the reaction NH3* → NH2* + H* on Rh(111) precovered with 4.0 Cl per nm², 1.01 nm² cell; RPBE//rev-vdW-DF2 (remark: not checked against measurements); reaction energy (each species adsorbed separately) 0.60 eV
bare Ru(0001), reaction Ru(PhEt)(Et-chd) → Ru(PhEt)* + Et-chd* (Ru(PhEt)(Et-chd) = (1-ethyl-1,4-cyclohexadiene)(ethylbenzene)ruthenium) at a full inhibitor layer of aniline (bound by aniline → C6H6N* + ½ H2; 1.9 per nm²), 1.57 nm² cell; rev-vdW-DF2//r2SCAN+rVV10 (remark: not checked against measurements; a spectator ligand has slipped on or left its metal; its electronic state is in doubt; the inhibitors move aside, over an unknown barrier); reaction energy (from the separated reactants to the adsorbed products) 0.00 eV
*CH3C(O)2CHC(CH2)O → *CH3C(O)2CHC(CH)O + *H over Mo(110); r2SCAN+rVV10//rev-vdW-DF2 (remark: not checked against measurements); reaction energy (each species adsorbed separately) -0.20 eV
dissociation of adsorbed RhH into adsorbed Rh and adsorbed H on Si-terminated RhSi(011) with the MnP structure (b < a < c setting); rev-vdW-DF2 (remark: this method puts whole depositions too far uphill); reaction energy (each species adsorbed separately) 0.18 eV
amorphous WO3 with 4.1 × 10¹⁴ OH/cm² (model of W native oxide), reaction O-[C3H9Si]* + MoCl5 → O-MoCl4* + [C3H9Si]Cl at a full inhibitor layer of (dimethylamino)trimethylsilane (bound by SiMe3(NMe2) + H* → SiC3H9* + C2H7N; 2.7 per nm²), less one molecule per cell,, 1.46 nm² supercell; rev-vdW-DF2//r2SCAN+rVV10 (remark: not checked against measurements; one patch of a glass that a learned potential made; other bonds change too); reaction energy (from the separated reactants to the separated products) 0.76 eV
dissociation of adsorbed Nb(CH3)3 into adsorbed Nb(CH3)2 and CH3 on the Si-terminated NbSi2(10-12) surface; optB88-vdW//rev-vdW-DF2 (remark: this method puts whole depositions too far uphill; the surface itself rearranges; a bond is so stretched that an adsorbate may be little more than its pieces); reaction energy (each species adsorbed separately) -0.76 eV
Ge(100)-(2×1), with one Br on each dimer atom, etch step (*Ge)GeBr3 → *GeBr + GeBr2(g) (GeBr2 leaving; once the site has reacted with 2 Br2), 1.28 nm² cell; HSE06-D3(BJ)//r2SCAN+rVV10 (remark: not checked against measurements; includes the strain of a crowded layer; may include the relief of strain in an etched pit; other bonds change too); reaction energy (to the adsorbed products, before desorption) -0.48 eV
the reaction BN* → B* + N* on Al/Co-terminated CoAl(110); optB88-vdW//rev-vdW-DF2 (remark: not checked against measurements); reaction energy (each species adsorbed separately) 0.22 eV